* Li<sub>2</sub>ZnGeO<sub>4</sub> (lithium zinc germanate) [Pmn2<sub>1</sub>]: HSE06 calculated band gap 5.0 eV
* Te<sub>7</sub>O<sub>12</sub>F<sub>4</sub> [P1]: HSE06 calculated band gap 4.4 eV
* Hg<sub>2</sub>AuSbF<sub>6</sub> [R3]: r2SCAN calculated band gap 0.0 eV
* Ga<sub>4</sub>GeSiTe<sub>2</sub> [I-4]: HSE06 calculated band gap 1.3 eV
* MgCuAs [P4/nmm]: HSE06 calculated band gap 0.2 eV
* KSnF<sub>3</sub> (potassium trifluorostannate(II)) [R3c]: r2SCAN+rVV10 calculated band gap 4.3 eV
* Cd<sub>2</sub>Cl<sub>3</sub> [C2/m]: HSE06 calculated band gap 3.1 eV
* Li<sub>4</sub>Bi<sub>2</sub>O<sub>5</sub> [Cmcm]: r2SCAN calculated band gap 2.1 eV
* Rb2PdO2 [Immm]: HSE06 calculated band gap 2.9 eV
* Rb4Na2Zn2O5 [C2/m]: HSE06 calculated band gap 3.0 eV
* Ba2Ti2SiO8 [Pna21]: HSE06 calculated band gap 5.6 eV
* NaAlBr<sub>4</sub> (sodium tetrabromoaluminate) [I4<sub>1</sub>/a]: HSE06 calculated band gap 5.3 eV